Calculated properties

* ordered Ge₀.₂Si₀.₈C in I4̄m2: r2SCAN+D3(BJ) (remark: doubtful) electron effective mass 0.29 m_e
* CuCo5O8 in F-43m: DFT-PBE (remark: doubtful: it includes the strain energy of another functional's geometry) E_f -1.01 eV per atom
* SrPbF₄ in P4/mmm: DFT-PBEsol (remark: without LO-TO splitting) highest-frequency Γ mode without LO–TO splitting 339 cm⁻¹
* Na4Mn4PAs3 in P4mm: PW91 highest spin moment of any atom 3.232 μ_B
* Cu2Te in Cmcm: DFT (r2SCAN) E_f 0.09 eV per atom [experiment: Cu2Te (phase not stated): formation enthalpy = -10 kcal/mol, or -0.145 eV/atom (298 K)]
* ScGaO₃ in Pm3̄m: DFT-PBEsol νH 0.295, polycrystalline P-wave velocity 7.972 km s⁻¹, polycrystalline shear wave velocity 4.299 km s⁻¹, Debye temperature from elastic constants 652.8 K
* ordered Sn₀.₅Ge₀.₅O₂ in Cmmm, +1.5% shear strain between [100] and [001]: HSE06@PBE theoretical band gap 2.77 eV
* Ca₃Pb₃Nb₄S₁₆ in C2/m: DFT-PBEsol E_f -0.95 eV per atom